First-principles data

r²SCAN run on (100) SrLa2Se4 surface (space group No. 122), alternative termination (remark: may be polar) finished: surface energy = 0.8 J/m2